First-principles data

rev-vdW-DF2//r²SCAN+rVV10 gives the reaction CCTBA → C12H9Co2O6* + H* (by C-H scission; CCTBA = dicobalt hexacarbonyl tert-butylacetylene) on bare Ru(0001) (1.01 nm² cell) (remark: r2SCAN+rVV10 missed its lab check on barriers; the adsorbed molecule has a nearly broken bond) an activation energy Ea referenced to the adsorbed state of 0.22 eV.
transition-state theory on rev-vdW-DF2//r²SCAN+rVV10 predicts that (cyclopentadienyl)tris(dimethylamido)hafnium adsorbed on a full inhibitor layer of butylphosphonic acid (bound by BuPO3H2 → PC4H10O3* + ½ H2; 5.4 per nm²) on bare copper(111) (cell footprint 1.48 nm², gas pressure set to 10 Pa) (remark: not checked against measurements; with estimated vibrations) has a log10 of the equilibrium fractional coverage by the intact molecule at 250 °C, ignoring reactions of -11.4.
transition-state theory on optB88-vdW//r²SCAN+rVV10 gives the reaction Ru(EtCp)2 → C14H17Ru* + H* (by C-H scission; Ru(EtCp)2 = bis(ethylcyclopentadienyl)ruthenium) at a full inhibitor layer of acetylacetone (enol) (bound by Hacac → C5H7O2* + ½ H2; 3.3 per nm²), less one molecule per cell, on bare molybdenum(110) (cell footprint 1.54 nm², gas pressure set to 10 Pa) (remark: not checked against measurements; an unconfirmed saddle; assumes that the H is carried off; with estimated vibrations) a lg(r_net / s⁻¹) per site, competing pathways excluded, T = 150 °C of -7.7, a lg(r_net / s⁻¹) per site, competing pathways excluded, T = 250 °C of -6.5 and a lg(r_net / s⁻¹) per site, competing pathways excluded, T = 350 °C of -5.7.
DFT (PBEsol) predicts that wurtzite-type AlN with erbium substituted on 8.33% of the cation sites (fully relaxed, single Al44Er4N48 SQS, single domain) (remark: not checked against measurements) has a piezoelectric tensor element e33 of 1.78 C/m², a piezoelectric tensor element e31 of -0.69 C/m², a piezoelectric tensor element e15 of -0.34 C/m² and a clamped-film piezoelectric coefficient e31,f of -1.36 C/m².